Computed values

crystal & symmetry & case & theory & result \\
\hline
Zn2Hg4TeSSe4 & Cm & 1 + 1 superlattice & r2SCANh & calculated band gap 0.48 eV \\
PtMg3 & Pm-3m & - & EAM (force field) & Hill shear modulus 22.64 GPa; aggregate Young's modulus Y (VRH) 60.34 GPa; elastic tensor component C11 72.34 GPa; elastic tensor component C12 53.87 GPa; elastic tensor component C44 40.61 GPa; ω_max(Γ) of the simulation cell 321.5 cm^-1 \\